Calculated properties

crystal; space group; case; method; remark; result
rhombohedral BTO; -; interstitial Cu; r2SCAN with HSE06 band edges; "a lower state may be missing; less sure for a partly filled d or f shell; the host's gap is unsure"; "ε(+3/+2) − E_v 1.39 eV; E_c − ε(+3/+2) 2.57 eV; ε(+2/+1) − E_v 2.59 eV; E_c − ε(+2/+1) 1.37 eV"
Cu (111), bare; -; "reaction Ru(tmm)(CO)3 → Ru(tmm)(CO)2* + CO* (Ru(tmm)(CO)3 = tricarbonyl(trimethylenemethane)ruthenium) at a full inhibitor layer of ethanol (bound by EtOH → C2H5O* + ½ H2; 4.7 per nm²), supercell area of 1.48 nm²"; r2SCAN+rVV10; "not checked against measurements; the inhibitors move aside, over an unknown barrier; the top may be a constrained point on the way into the layer"; "ΔE‡ relative to the separated reactants 0.68 eV; surface reaction barrier starting from the adsorbed state 1.08 eV; transition-state energy difference between the inhibited and uninhibited surfaces (inhibited − uninhibited, each at its best site) 1.44 eV"
a-SiO2 (4.1 OH/nm²); -; "reaction [C4H10O2Si]H* + RuO4 → [C4H10O2Si]ORuO2(OH)* at a full inhibitor layer of butyltrihydroxysilane (bound by Si(nBu)(OH)3 + H* → SiC4H11O2* + H2O; 2.8 per nm²), less one molecule per cell,, supercell area of 1.45 nm²"; optB88-vdW//r2SCAN+rVV10; "not checked against measurements; one patch of a glass that a learned potential made; the slab has a lower form"; reaction energy from the separated reactants to the adsorbed products -1.33 eV
dissociation of adsorbed Ti(NH)I into adsorbed TiNI and H on the N/Ti-terminated TiN(100) surface; -; -; rev-vdW-DF2; "this method missed its lab check; the barrier may be too low, as DFT didn't follow the whole path; the top lies below the separated reactants or products"; activation energy from the adsorbed reactant 0.91 eV
reactant complex of the gas-phase ligand exchange WH2Cp2 + AlCl3 → WH2CpCl + AlCpCl2; -; multiplicity = 1; r2SCAN-D4//ωB97X-D3(BJ); not checked against measurements; ΔH_298 with respect to the isolated reactants -139.4 kJ mol⁻¹
the gas-phase dissociation GaCl2(NEtMe) → GaCl2 + NEtMe; -; -; PBE0-D3(BJ)//ωB97X-D3(BJ); not checked against measurements; bond dissociation energy at 0 K 2.98 eV
tetragonal (P42/nmc) Hf0.5Zr0.5O2 with Sc on 6.25% of the cation sites and compensating vacancies on 1.56% of the O sites; -; clamped to the polar phase's (111) plane at -2% biaxial strain, in its own lowest orientation, one quasi-random Hf15Zr15Sc2O63 cell; DFT-LDA; "the same calculation in r2SCAN+rVV10 missed its lab check; the tetragonal cell is distorted, and is tetragonal only on average"; relative energy with respect to the ferroelectric Pca2_1 film 0.5 meV per formula unit
clean RuAl(110) surface; -; "surface Ru atom (bonded to 6 Al and 4 Ru, and to N of the adsorbate; level with the adsorbate-free surface's top heavy atom; one of 2 alike) beside reacted NF3 (split into N (on Al and Ru) and 3 × F (on Al and Ru)), at a coverage of 1.00/nm²"; PBEsol ΔSCF on r2SCAN+rVV10 geometries; "its lab check passed, but had no case like this; other products may be lower"; Ru 3d5/2 binding energy shift relative to the substrate peak 0.61 eV
gas-phase dissociation BH(NEtMe)⁺ → B(NEtMe) + H⁺; -; -; ωB97M-V//ωB97X-D3(BJ); not checked against measurements; dissociation energy at 0 K 10.23 eV
ZnInGaO4; R3m; Ca on Zn's site, ordered model, neutral, 1e20 defects/cm³; PBEsol (partly with r2SCAN force constants) + T-matrix and Boltzmann transport; "the same calculation in r2SCAN missed its lab check; the real, disordered material conducts heat much less well"; "average rate of phonon scattering by defects at 0.5 THz 0.026 ns⁻¹; average rate of phonon scattering by defects at 1 THz 0.34 ns⁻¹; average rate of phonon scattering by defects at 1.5 THz 2.4 ns⁻¹; average rate of phonon scattering by defects at 2 THz 4.8 ns⁻¹; average rate of phonon scattering by defects at 3 THz 31 ns⁻¹; average rate of phonon scattering by defects at 4 THz 15 ns⁻¹"
an O vacancy with added S near the interface of amorphous HfO2 on amorphous In2O3; -; 0.6 Å into the amorphous In2O3 from interface 1; r²SCAN; "one site in one model; the glass itself may hold the carrier; includes a wider rearrangement of the stack; the same calculation in HSE06 missed its lab check"; Fermi level above the amorphous In2O3 VBM at which charge states +2 and 0 have equal formation energy 1.04 eV
PH3 adsorbed on Si-terminated tetragonal MoSi2(112); -; -; r2SCAN+rVV10//rev-vdW-DF2; the same calculation in rev-vdW-DF2 missed its lab check; adsorption energy ΔE_ads (exothermic negative) -0.75 eV